DFT results

Within r2SCAN+SOC, a (100)-oriented surface of tetragonal intermetallic LaGa3Al (space group I4mm) (11.2 Å thick) is found to have a calculated VBM–CBM gap of 0.00 eV.
A slab model of the (010) surface of barium copper oxide (Ba3Cu2O5) (≈8-Å-thick layer with the outermost Ba substituted by Ca, indices in the ordered crystal's lattice basis) was studied in HSEsol, where its ionization potential equals 4.21 eV.
Within HSE06, a (001)-oriented surface of monoclinic scandium indium zinc selenide (ScInZnSe3) (space group P21/m) (9.7 Å thick) is found to have a calculated VBM–CBM gap of 2.01 eV.
S_P in tetragonal calcium iron iridium phosphide (CaFeIrP2) (space group I-4m2) (1 out of 10) was studied in optPBE-vdW, where its electronic density of states near the Fermi level (within about 0.4 eV) equals 0.453 states/eV per atom.
Within PBEsol, a slab model of the (10-10) surface of lithium lanthanum silver phosphide (LiLaAg2P2) (≈15-Å-thick layer with the outermost Ag substituted by Cu, indices in the ordered crystal's lattice basis) is found to have a conduction band minimum below the vacuum level of 3.22 eV.
The (11-20) surface of Ru4Rh3Ni (space group P-6m2) (6.7 Å film) was studied in r2SCAN+rVV10, where its WF equals 4.47 eV.
Within PET-OMAD-S (machine-learned potential), the (001) surface of CaIn2Ir4Ge4 (space group I-42m) (13.1 Å film) is found to have an E_surf of 1.63 J/m2.
A two-dimensional crystal of trigonal lead bismuth sulfide (Pb2Bi2S5) (space group P-3m1) (layer number N = 1) was studied in LDA, where its ionization potential equals 6.34 eV.
orthorhombic Ag2 Cd1 Ge1 Se2 Te2 (space group Fmm2) was studied in LDA, where its calculated VBM–CBM gap equals 0.00 eV.
The (10-10) surface of NiWP2 (space group P63/mmc) (11.5 Å film) was studied in HSEsol (remark: doubtful: it includes the strain energy of another functional's geometry), where its E_surf equals 2.17 J/m2.
The (110) surface of Sc4Pd5Ag (space group P4/mmm) (4.7 Å film) was studied in PBEsol, where its WF equals 3.74 eV.
Within HSE06+D3, a two-dimensional crystal of monoclinic ordered MoSSe0.5Te0.5 (space group C2/m) (layer number N = 1) is found to have a nearest-neighbor distance averaged over all atoms of 2.452 Å, a thickness between the outermost atoms of 3.624 Å, a lattice parameter along the a axis of 3.254 Å and a b of 5.592 Å.
Within r2SCAN, Ta3V3CrGa (space group R3) is found to have an enthalpy of formation of -0.03 eV atom⁻¹.
A (100)-oriented surface of monoclinic cesium thallium chloride (Cs2Tl3Cl5) (space group C2/m) (6.7 Å thick) was studied in LDA (remark: doubtful: it includes the strain energy of another functional's geometry), where its E_surf equals 0.23 J/m2.
Within HSE06, V_Ba[0] (site 1 of 2) in rhombohedral intermetallic Ba6PtAu2Zn (space group R3) (30-atom host supercell, chemical potentials taken from the elemental phases) (remark: doubtful: it includes the strain energy of another functional's geometry) is found to have a formation energy of 1.23 eV.
Within OFR2, a (0001)-oriented surface of trigonal palladium tin selenide (Pd2SnSe3) (space group P-3m1) (10.0 Å thick) is found to have a WF of 4.62 eV.
Within r2SCAN, a (001)-oriented surface of orthorhombic intermetallic CaCoGa4 (space group Pmma) (13.5 Å thick) is found to have a nearest-neighbor distance averaged over all atoms of 2.522 Å, a film thickness (nucleus to nucleus) of 11.97 Å and a shortest interatomic distance d_min of 2.291 Å.
A neutral Al-on-Cu antisite (site 4 of 4) in Cu4Ga3AlSe8 (space group P1) (32-atom cell) was studied in PBEsol, where its calculated widest DOS gap near the Fermi level EF equals 0.200 eV and its calculated gap between the highest occupied and lowest unoccupied levels equals 0.000 eV.
Within HSE06, monoclinic Ge1 Pd1 S2 Se1 (space group C2/m) is found to have a calculated widest DOS gap near the Fermi level EF of 2.053 eV and a calculated gap between the highest occupied and lowest unoccupied levels of 2.053 eV.
Within PET-OMat-S (machine-learned potential), tetragonal intermetallic MgLaPd2Zn (space group I-4m2) is found to have a C44 of 16.02 GPa, a Voigt-Reuss-Hill Poisson ratio ν_VRH of 0.408, a longitudinal sound velocity vl (polycrystalline) of 3.627 km/s, a transverse sound velocity vt of the polycrystalline aggregate of 1.430 km/s and a Debye temperature (elastic) of 175.8 K.
A (11-20)-oriented surface of rhombohedral intermetallic TiCo2Al2 (space group R3m) (4.1 Å thick) was studied in PBEsol (remark: doubtful: the cells may differ in a second way, such as a distortion that only some of them made, so their differences needn't come from the stated change), where its magnetization M equals 0.26 μB per atom.
Within PBEsol, a (010)-oriented surface of monoclinic rhodium niobium oxide (RhNbO4) (space group P2/c) (17.1 Å thick) is found to have an ionization potential of 6.33 eV.
Within M08-HX, V_Te[0] (3-fold site) in triclinic Ca2 Cl2 Ni1 O10 Te4 (space group P-1) (supercell of 38 atoms) (remark: doubtful) is found to have a calculated widest DOS gap near the Fermi level EF of 4.383 eV.
A two-dimensional crystal of orthorhombic calcium tin sulfide (CaSn2S5) (space group Pmmn) (layer number N = 1) was studied in evGW0@r2SCAN, where its calculated VBM–CBM gap equals 3.85 eV.
A slab model of the (11-20) surface of palladium tin selenide (PdSnSe2) (≈8-Å-thick layer with the outermost Sn substituted by Ge, indices in the ordered crystal's lattice basis) was studied in r2SCAN, where its WF equals 4.81 eV.
Within PBEsol, P_i[0] in orthorhombic ordered In0.875Ga0.125P0.5As0.5 (space group Pmm2) (32-atom host supercell, chemical potentials taken from the elemental phases) is found to have a formation energy of 2.53 eV.
A (100)-oriented surface of tetragonal strontium rhodium palladium phosphide (SrRhPdP2) (space group I-4m2) (8.3 Å thick) was studied in OFR2 (remark: doubtful: it includes the strain energy of another functional's geometry), where its E_surf equals 0.92 J/m2.
A sheet of ScSe2 was studied in vdW-DF3-opt2, where its ionization potential equals 6.23 eV.
Al_Si (site 2 of 3) in trigonal ordered Sn0.0625Ge0.75Si0.1875 (space group P3m1) (1 out of 9) was studied in r2SCAN+rVV10, where its calculated gap between the highest occupied and lowest unoccupied levels equals 0.000 eV.
Within PBEsol, cubic intermetallic Co8Mn3AlGa4 (space group Pm-3m) is found to have an E_mix (ref. Co2MnGa and Co2AlGa, both Fm-3m) of 12.32 meV atom⁻¹, a Voigt-Reuss-Hill Poisson ratio ν_VRH of 0.319, a longitudinal sound velocity vl (polycrystalline) of 6.125 km/s, a transverse sound velocity vt of the polycrystalline aggregate of 3.156 km/s and a Debye temperature (elastic) of 469.9 K.
Within LDA, Sr_Pb in orthorhombic Br1 I1 Pb1 (space group Pnma) (1 out of 8) is found to have a calculated widest DOS gap near the Fermi level EF of 2.365 eV and a calculated gap between the highest occupied and lowest unoccupied levels of 2.365 eV.
NpTe (space group Pm-3m) was studied in PBEsol, where its electronic density of states near the Fermi level (within about 0.2 eV) equals 3.251 states/eV per atom, its average vF equals 0.971 10⁵ m/s, its spin polarisation near the Fermi level equals 90.78 % and its largest atomic spin magnetic moment equals 4.100 Bohr magnetons.